Computed values

Within DFT-r2SCAN, VWMn2Si8 [Pmmm] is found to have a maximum on-site magnetic moment of 1.09 μ_B, a spontaneous magnetization of 0.00 T, a magnitude of the spin polarization at the Fermi level of 30 % and a FM stabilisation energy against the most favourable competing order of -13 meV per magnetic atom.
Within DFT-r2SCAN, ScW2Mo [P4/nmm] (remark: the magnetic order is undecided) is found to have a maximum on-site magnetic moment of 0.49 μ_B, a spontaneous magnetization of 0.00 T, a magnitude of the spin polarization at the Fermi level of 0.00 % and a FM stabilisation energy against the most favourable competing order of 0.0 meV per magnetic atom.
Within DFT-r2SCAN, orthorhombic CsTa14W2Si16N40 [No. 38] (remark: the magnetic order is undecided) is found to have a maximum on-site magnetic moment of 0.10 μ_B, a spontaneous magnetization of 0.03 T and a magnitude of the spin polarization at the Fermi level of 44 %.
Within DFT-r2SCAN, orthorhombic Sr2CoAlO5 [No. 46] is found to have a maximum on-site magnetic moment of 2.76 μ_B, a spontaneous magnetization of 0.00 T and a FM stabilisation energy against the most favourable competing order of -16 meV per magnetic atom.
Within DFT-r2SCAN, rhombohedral LiMgAl4V6O16 [No. 160] (remark: the magnetic order is undecided) is found to have a maximum on-site magnetic moment of 1.70 μ_B, a spontaneous magnetization of 0.21 T, a magnitude of the spin polarization at the Fermi level of 100 % and a FM stabilisation energy against the most favourable competing order of -66 meV per magnetic atom.
orthorhombic MnPt5 [No. 65] was studied in DFT-r2SCAN, where its maximum on-site magnetic moment equals 4.09 μ_B, its spontaneous magnetization equals 0.67 T, its magnitude of the spin polarization at the Fermi level equals 23 % and its FM stabilisation energy against the most favourable competing order equals 5 meV per magnetic atom.
Within r2SCAN+rVV10, monoclinic GdZn2CoN16H32Cl8 [No. 10] (remark: the magnetic order is undecided) is found to have a maximum on-site magnetic moment of 6.82 μ_B, a spontaneous magnetization of 0.10 T and a FM stabilisation energy against the most favourable competing order of -1 meV per magnetic atom.
Within DFT-r2SCAN, cubic Ni2InO4 [No. 227] is found to have a maximum on-site magnetic moment of 1.32 μ_B, a spontaneous magnetization of 0.46 T, a magnitude of the spin polarization at the Fermi level of 100 % and a FM stabilisation energy against the most favourable competing order of 10 meV per magnetic atom.